Computed values

Within SevenNet-0+D3(BJ) (machine-learned potential), ordered GaTe<sub>0.25</sub>S<sub>0.75</sub> in C2/m, #12 (P1 order with 44% unlike pairs) is found to have an E<sub>f</sub> of -0.61 eV atom⁻¹. Within AM05, Nb<sub>4</sub>CdGaC<sub>2</sub> in P-6m2, #187 is found to have a DOS within ~0.2 eV of E<sub>F</sub> of 0.392 states/eV per atom. CaZnPH in R-3m was studied in MACE-MPA-0+D3(BJ) (machine-learned potential), where its Hill shear modulus equals 49.75 GPa, its E<sub>Hill</sub> equals 119.3 GPa, its elastic modulus C<sub>11</sub> equals 135.7 GPa, its elastic modulus C<sub>12</sub> equals 42.99 GPa, its elastic modulus C<sub>13</sub> equals 28.57 GPa and its elastic modulus C<sub>33</sub> equals 125.7 GPa. Within r²SCAN+rVV10, ZnSnO<sub>2</sub> in Imma, #74 is found to have a harmonic mean of the directional hole effective masses of 0.902 m₀. Within LDA, Y<sub>4</sub>Sb<sub>3</sub>Bi in Cmmm, #65 is found to have a DOS within ~0.4 eV of E<sub>F</sub> of 0.153 states/eV per atom. Within HSE, Ag3AuCd2O8 in P-1 is found to have a calculated VBM–CBM gap of 2.20 eV. Within GGA-PBEsol, La6UO12 in R-3 (+0.5% biaxial strain in the (0001) plane) is found to have a lowest Γ-point phonon frequency excluding acoustic modes (imaginary reported as negative) of 89.10 cm^-1, a mean electronic dielectric constant ε<sub>∞</sub> of 4.683, a mean long-wavelength refractive index of 2.164 and a birefringence Δn (n<sub>e</sub> − n<sub>o</sub>) of -0.059. Cr<sub>2</sub>Ga<sub>2</sub>Se<sub>5</sub> in P-3m1, #164 was studied in r²SCAN+rVV10, where its elastic modulus C<sub>33</sub> equals 58.77 GPa, its elastic modulus C<sub>44</sub> equals 13.90 GPa, its maximum site-projected spin moment equals 3.704 Bohr magnetons, its orbital moment m<sub>orb</sub> of the most strongly magnetic element equals -0.002 Bohr magnetons and its Hill-averaged Poisson ratio equals 0.292.